Simulation summary

DFT-r2SCAN predicts that a free-standing (100) nanofilm (thickness 0.72 nm) of cubic Cu (Fm-3m) (4 atomic layers thick, top surface covered by an ordered oxygen overlayer at 7.8 atoms nm⁻²) has a height of O above the film's highest atom of 0.69 Å and a shortest distance from adsorbed O to Cu of 1.92 Å.
rev-vdW-DF2 predicts that CHCHCHC(a) → CHCHC(a) + CH(a) on the ruthenium (10-11) surface (remark: this method missed its lab check) has an activation barrier from the adsorbed reactant of 0.75 eV.
HSE06 on r²SCAN geometries gives an O atom (bonded to 1 In, 1 Ga and 1 Zn at 1.83 to 2.10 Å) in a-InGaZnO4 (cooling rate 3 K/ps) (quenched structure 7, no defects) (remark: such values missed their lab check; a learned potential made the glass) a quadrupole coupling C_Q of ¹⁷O of 5.08 MHz.
harmonic transition-state theory on r²SCAN+rVV10//rev-vdW-DF2 gives the reaction CH2C* → CH2* + C* on Si-terminated ZrSi2(021) (axes c < a < b) (remark: the same calculation in rev-vdW-DF2 missed its lab check on barriers) a log10 of the forward rate constant in s⁻¹ (200 °C) of -1.5, a log10 of the forward rate constant in s⁻¹ (300 °C) of 1.0, a log10 of the forward rate constant in s⁻¹ (400 °C) of 2.8 and a log10 of the backward rate constant in s⁻¹ (300 °C, per site at unit coverages) of -4.3.